Simulation summary

Formula	Symmetry	Method	Remark	Result
BaScAu2	P4/mmm	HSE06	without LO-TO splitting	highest optical phonon frequency at Γ 180 cm-1
La2SnSe	P4/mmm	MACE-MPA-0 (machine-learned potential)	-	bulk elastic modulus 55 GPa